DFT results

Q: What does PET-MAD-S 1.6 (machine-learned potential) give for Sb incorporated on the Si sublattice (Sb_Si) (9-fold site) in Si3Ta5 [#69] (sublattice concentration 1/12)?
A: The energy of substitution is 2.9 eV.

Q: What does r2SCAN meta-GGA give for In substituting for Hg in KHgAs [P63/mmc] (1 in 8)?
A: The energy of substitution is 0.2 eV.

Q: What does r2SCAN+SOC give for Pb incorporated on the Mg sublattice (Pb_Mg) in Mg3Sc [#221] (sublattice concentration 1/24) (remark: doubtful: it includes the strain energy of another functional's geometry)?
A: The energy of substitution is -1.1 eV.

Q: What does GGA-PBE give for O incorporated on the P sublattice (O_P) (next to 2 Al and 2 Ga) in AlAsGa2P2 [#44] (sublattice concentration 1/10)?
A: The energy of substitution is -1.1 eV.